Simulation summary

Crystal	Space group	System	Functional	Remark	Result
VMn₂Sn	P4/mmm	-	TM	doubtful	heat of formation -0.11 eV per atom
Hg₂CrAl₃O₈	R3̄m	-	r2SCAN	-	atomic volume 11.0 Å³ per atom
CrFe3	Pm-3m	-	PBEsol	doubtful	net magnetic moment μ 0.49 μB/atom
ordered W₀.₅Mo₀.₅Te₂	-	nanosheet	r2SCAN	-	a-axis length 3.498 Å; lattice constant b 6.323 Å; mean nearest-neighbour distance 2.743 Å; z_max − z_min of the atomic positions 4.122 Å
C₁₄H₈Se₂	P2₁/c	ε_biax = +2% in the (100) plane, all other strains zero	HSE06+D3(BJ)	-	computed min. direct gap 3.172 eV; hole eff. mass (directional harmonic avg.) 3.014 mₑ
V₃NiN	Pm3̄m	same cell size and shape as V₃PtN	r2SCAN	doubtful: the cells may be in different spin or electronic states, so their differences needn't come from the stated change	density of states N(E) averaged over approximately E_F ± 0.2 eV 0.759 states/eV per atom; G_Hill 117.3 GPa; isotropic Young's modulus in the Voigt–Reuss–Hill (VRH) scheme 293.0 GPa; second-order elastic constant C11 407.5 GPa; second-order elastic constant C12 87.82 GPa; second-order elastic constant C44 95.23 GPa
ZnGaAsS	R3m	under biaxial strain of +1.6% in the (0001) plane	r2SCANh	-	computed energy gap 1.87 eV
LaLuO₃	P3m1	-	PBEsol	-	hole eff. mass (directional harmonic avg.) 1.148 mₑ; G_Hill 32.18 GPa; isotropic Young's modulus in the Voigt–Reuss–Hill (VRH) scheme 89.47 GPa; second-order elastic constant C11 224.9 GPa; second-order elastic constant C12 153.3 GPa